Computed values

gas-phase reaction In(CH$_3$)(NH$_2$)$_2$ + NH$_3$ → In(NH$_2$)$_3$ + CH$_4$
functional: ωB97X-D3(BJ)
reaction entropy at 298 K and 1 bar: -26.5 J/(mol K)
zero-point contribution to the reaction enthalpy: 0.0 kJ/mol

the gas-phase abstraction Al(CH3CH(CH3)O)(CH3)2 + NH2 → Al(CH3CH(CH2)O)(CH3)2 + NH3
functional: ωB97X-D3(BJ)
reaction entropy at 298 K and 1 bar: -1.9 J/(mol K)
zero-point contribution to the reaction enthalpy: 1.0 kJ/mol

homogeneous gas reaction W(CH$_3$)$_6$ + SiF$_2$ → W(SiF$_2$CH$_3$)(CH$_3$)$_5$ (bond insertion)
functional: ωB97X-D3(BJ)
reaction entropy at 298 K and 1 bar: -168.9 J/(mol K)
zero-point contribution to the reaction enthalpy: 7.8 kJ/mol

the gas-phase silylation Sc(N(CH3)2)3 + Si2H6 → Sc(N(CH3)2)2(SiH3) + SiH3N(CH3)2
functional: ωB97X-D3(BJ)
reaction entropy at 298 K and 1 bar: 30.8 J/(mol K)
zero-point contribution to the reaction enthalpy: 2.0 kJ/mol

gas-phase reaction GeH$_2$I$_2$ + HI → GeHI$_3$ + H$_2$
functional: ωB97X-D3(BJ)
reaction entropy at 298 K and 1 bar: -32.8 J/(mol K)
zero-point contribution to the reaction enthalpy: -6.6 kJ/mol

gas-phase reaction Pt(CH$_3$)$_2$(cod) + TiCl$_4$ → Pt(CH$_3$)Cl(cod) + Ti(CH$_3$)Cl$_3$, cod: 1,5-cyclooctadiene
functional: ωB97X-D3(BJ)
reaction entropy at 298 K and 1 bar: 21.9 J/(mol K)
zero-point contribution to the reaction enthalpy: -2.9 kJ/mol

the gas-phase ligand exchange ScBr3 + SiH(CH3)3 → ScHBr2 + SiBr(CH3)3
functional: ωB97X-D3(BJ)
reaction entropy at 298 K and 1 bar: 13.9 J/(mol K)
zero-point contribution to the reaction enthalpy: -7.0 kJ/mol

gas-phase reaction Si(OCH$_3$)$_4$ + CH$_3$SH → Si(OCH$_3$)$_3$(SCH$_3$) + CH$_3$OH
functional: ωB97X-D3(BJ)
reaction entropy at 298 K and 1 bar: 8.4 J/(mol K)
zero-point contribution to the reaction enthalpy: 4.9 kJ/mol

gas-phase ligand exchange via proton transfer HfCl$_4$ + CH$_3$CH(CH$_3$)OH → Hf(CH$_3$CH(CH$_3$)O)Cl$_3$ + HCl
functional: ωB97X-D3(BJ)
reaction entropy at 298 K and 1 bar: -1.6 J/(mol K)
zero-point contribution to the reaction enthalpy: -11.4 kJ/mol

gas-phase ligand exchange Al(N(CH3)2)3 + Al(CH3)3 → Al(N(CH3)2)2(CH3) + Al(N(CH3)2)(CH3)2
functional: ωB97X-D3(BJ)
reaction entropy at 298 K and 1 bar: 12.1 J/(mol K)

gas-phase protolysis Ta((CH3)3CN)(N(CH3)2)3 + CH3CH(CH3)OH → Ta(CH3CH(CH3)O)((CH3)3CN)(N(CH3)2)2 + HN(CH3)2
functional: ωB97X-D3(BJ)
reaction entropy at 298 K and 1 bar: 1.7 J/(mol K)
zero-point contribution to the reaction enthalpy: 2.0 kJ/mol

gas-phase protolysis WH2Cp2 + CH3CH2OH → WH2(CH3CH2O)Cp + CpH
functional: ωB97X-D3(BJ)
reaction entropy at 298 K and 1 bar: 39.1 J/(mol K)
zero-point contribution to the reaction enthalpy: -7.2 kJ/mol